Simulation summary

* AgTl2AsSe4 (P1), Pb substituting for Ag, 1 in 4: MACE-MPA-0 (machine-learned potential) substitution energy -0.60 eV